{"formula": "ordered AlP0.5As0.5", "sg": "P-4m2", "case": "(100) surface, 17.9 Å film", "xc": "DFT (LDA)", "remark": "doubtful: it includes the strain energy of another functional's geometry", "surface energy per unit area [J/m2]": 1.00}
{"formula": "ordered Zr0.5Ti0.5Si", "sg": "P21/m", "case": "(010) surface, 7.4 Å film", "xc": "DFT-r2SCAN", "remark": "doubtful: it includes the strain energy of another functional's geometry", "surface energy per unit area [J/m2]": 1.88}
{"formula": "NiFe", "sg": "R-3m", "case": "neutral Ni vacancy, 32-atom cell", "xc": "DFT-PBEsol", "mean outward relaxation of the nearest neighbours around the defect [angstrom]": -0.024, "maximum displacement of a host atom from its unrelaxed position [angstrom]": 0.038}
{"formula": "cubic SiP2", "case": "(001) surface, 5.7 Å film", "xc": "DFT-PBEsol", "surface energy per unit area [J/m2]": 0.65}
{"formula": "AlInSc2N4", "sg": "Pmm2", "xc": "DFT-r2SCAN", "V/N [A^3/atom]": 11.1}
{"formula": "Pd2LaSb2", "sg": "P4/nmm", "case": "(100) surface, 4.6 Å film", "xc": "DFT (LDA)", "electronic DOS in a window of about ±0.2 eV centered on the Fermi energy [states/eV per atom]": 0.548}
{"formula": "Sc3S2N", "sg": "Immm", "xc": "MACE-MPA-0 (machine-learned potential)", "bulk modulus [GPa]": 99}
{"formula": "low cristobalite (SiO2)", "case": "(001) surface, 7.1 Å film", "xc": "DFT-PBEsol", "remark": "doubtful: it includes the strain energy of another functional's geometry", "surface energy per unit area [J/m2]": 2.05, "observed": "SiO2 (phase not stated): mean surface energy = 0.287 J/m²"}